DFT results

[GGA-PBEsol] MgGeSe2 (space group P-3m1) (remark: without LO-TO splitting): highest-frequency Γ mode without LO–TO splitting = 270 cm⁻¹
[GGA-PBEsol] SrPb3Se4 (space group Cmmm), on the lattice of SrPb3S4: calculated minimum vertical band gap = 0.244 eV
[PET-MAD-S 1.6+D3(BJ) (machine-learned potential)] rhombohedral Na3LuI6 (space group R3): lowest zone-center optical phonon frequency (negative if imaginary) = 38.04 cm⁻¹
[HSE] monoclinic ordered MgScMo0.5W0.5O4 (space group C2/m), uniaxially strained by +1.5% along [010], zero transverse strain (remark: not the ground state): total magnetic moment per atom = 0.00 μB per atom
[GGA-PBEsol] GaAlSb2 (space group P2/m) (remark: without LO-TO splitting): highest-frequency Γ mode without LO–TO splitting = 371 cm⁻¹
[GGA-PBEsol] Rb2K2Na4SeS3 (space group I4mm): volume per atom = 27.1 Å³ per atom
[GGA-PBEsol] CsTlCu2Br3Cl (space group P1), +2.4% biaxial strain in the (001) plane, other dimensions held: lowest zone-center optical phonon frequency (negative if imaginary) = 19.73 cm⁻¹, orientationally averaged electronic relative permittivity εr,∞ = 3.637, static refractive index n(0) averaged over directions = 1.907
[GGA-PBEsol] TaNi6Sn (space group P4/mmm), on the lattice of TaPt6Sn: near-Fermi-level density of states (DOS, window half-width ≈ 0.2 eV) = 0.733 states/eV per atom
[LDA] hexagonal Zr2N2Se (space group P6_3/mmc), under 12 GPa: lowest zone-center optical phonon frequency (negative if imaginary) = 91.15 cm⁻¹
[GGA-PBEsol] rhombohedral NaBiSeTe (space group R3m): static dielectric constant = 37.5
[r²SCAN] orthorhombic NbMoPtAl5 (space group Pmm2): resistivity ρ at 300 K = 55.2 micro-ohm cm
[rVV10] tetragonal TiNi2B2 (space group I4/mmm): near-Fermi-level density of states (DOS, window half-width ≈ 0.2 eV) = 0.597 states/eV per atom
[optB88-vdW] monoclinic YLu3Sb2Te2 (space group Cm) (remark: doubtful: it includes the strain energy of another functional's geometry): formation energy from the elements = -1.17 eV/atom
[r²SCANh] rhombohedral ordered Zn0.6Mg0.4S0.2Te0.8 (space group R3m), at the lattice parameters of Cd3Mg2STe4: calculated minimum vertical band gap = 1.262 eV
[HSE] trigonal ordered Sc0.25Ga0.5Al0.25N (space group P3m1), (0001)-plane biaxial strain: -4.5%, cell clamped out of plane: calculated electronic band gap = 3.79 eV
[HISS] cubic IrGe (space group P2_13): lowest zone-center optical phonon frequency (negative if imaginary) = 102.3 cm⁻¹
[HLE16] BaZrAs2O8 (space group P-3m1) (remark: doubtful): conduction-band effective mass = 0.89 m₀
[r²SCAN] orthorhombic HfTa2NbC4 (space group Pmmm): near-Fermi-level density of states (DOS, window half-width ≈ 0.2 eV) = 0.299 states/eV per atom
[r²SCAN] Mg3CdO4 (space group R-3m) (remark: doubtful): hole conductivity effective mass (directional harmonic mean) = 0.996 m₀
[EAM (force field)] monoclinic Ti2TaW5 (space group C2/m), +1.5% biaxial strain parallel to (001) (remark: without LO-TO splitting): highest-frequency Γ mode without LO–TO splitting = 284 cm⁻¹
[GGA-PBEsol] rhombohedral AuSn (space group R-3m): bulk modulus = 71 GPa
[r²SCAN+D3(BJ)] monoclinic NaYAs2O7 (space group C2) (remark: doubtful): hole conductivity effective mass (directional harmonic mean) = 3.692 m₀
[GGA-PBEsol] NaPt2Te3 (space group R-3m): elastic constant C44 = 1.54 GPa, Hill-averaged Poisson ratio = 0.367
[HSE] Co2Sn3Pb (space group Fmm2) (remark: without LO-TO splitting): highest-frequency Γ mode without LO–TO splitting = 215 cm⁻¹